First-principles data

* TiLi2N2 (Pmma, #51): r2SCAN mean atomic volume 10.6 Å3/atom
* La5Pt2Bi3Sb2 (P-3m1): r2SCAN+D4 bulk modulus B 72 GPa
* Mn4Ca3NaHSi8O23 (P1, #1), neutral vacant Si site (Va_Si), Si-rich regime: r2SCAN+U E_f 1.72 eV
* Ba5Ru2O11(010) (C2/c, #15): r2SCAN+rVV10 E_surf 0.98 J/m^2
* Mn2LiSi2Te6 (P-31c, #163): the study of a magnetic slab (r2SCAN) surface enhancement of the magnetic moment of the most magnetic element -0.08 Bohr magnetons
* La4Si4O13 (P-1, #2): r2SCAN crystallographic density D_x 5.06 g/cm3, ΔE vs. competing phases 47 meV/atom, cohesive energy per atom 6.78 eV per atom
* AlZr2Si3 (Amm2, #38): r2SCAN mean atomic volume 17.1 Å3/atom
* BaNa2Te2 (P-3m1, #164): HSE06 calculated direct band gap 3.23 eV, calculated E_g^SOC 2.95 eV
* NbGaZn2Li4S8 (P-42m, #111): r2SCAN net magnetization 0.00 μ_B/atom
* SnCdAg2Se2S2 (Pc, #7): r2SCAN+rVV10 crystallographic density D_x 5.38 g/cm3, ΔE vs. competing phases 12 meV/atom, cohesive energy per atom 3.25 eV per atom
* Nd2Bi2Ti3O12 (Aea2): HSE06 (remark: or more, without spin-orbit coupling) HSE06 electron effective mass along the heaviest direction 50 m_0
* Lu2Te3 (R-3m, #166): r2SCAN+D4 net magnetization 0.00 μ_B/atom